GaB2Sb3 [Cc, No. 9] | HSE06@PBE | computed direct band gap: 1.410 eV
HfSSe [C2/m, No. 12], [010]–[100] shear strain: +2.4% | GW (G0W0 from PBE) | computed bandgap: 1.04 eV
SnPbZr2O6 [Pmm2, No. 25], uniaxial [010] strain of +1.5% | LDA | me*: 0.37 mₑ
MgFePd [Imma, No. 74] | PET-OMat-S (machine-learned potential) | compression modulus: 102 GPa
ThCr2Si2-type LaCo2P2 | PBEsol | average volume per atom: 15.4 Å^3/atom
rutile NiF2 | MACE-MPA-0 (machine-learned potential) | lowest zone-center optical phonon frequency (negative if imaginary): 26.25 cm⁻¹
ordered Zr0.5Ti0.5O2 [Cmmm, No. 65], (001) biaxial strain, ε = +1.2% | LDA | E_strain: 3.490 meV atom⁻¹ | mean in-plane stress σ∥ (positive = tensile): 4.401 GPa
In4P2AsSb [P-4m2, No. 115], at 8 gigapascals | GFN1-xTB (tight binding) (remark: without LO-TO splitting) | ω_max(Γ): 400 cm⁻¹
LiPtCdGa [F-43m, No. 216] | PET-OMAD-S (machine-learned potential) (remark: without LO-TO splitting) | ω_max(Γ): 333 cm⁻¹
SnGeSSe [R3m, No. 160] | PET-OMAD-S (machine-learned potential) | lowest zone-center optical phonon frequency (negative if imaginary): 69.32 cm⁻¹
FeI3 [P6_3/mcm, No. 193] | rev-vdW-DF2 | ΔHf: -0.41 eV/atom
α-KHF2, uniaxial [110] strain of -1.5% | HSE06+D3(BJ) | computed bandgap: 9.35 eV
YPd2Sb2 [P4/nmm, No. 129] | PBE | ΔHf: -0.70 eV/atom
Sc3InAl2N6 [P4mm, No. 99], (001) biaxial strain, ε = +1.6% | PBE | computed direct band gap: 0.492 eV
MgCd2Zn3O6 [C222, No. 21] | PBE | ΔHf: -1.47 eV/atom
luzonite-type In0.75Ga0.25As [P-43m, No. 215] | LDA | average volume per atom: 26.1 Å^3/atom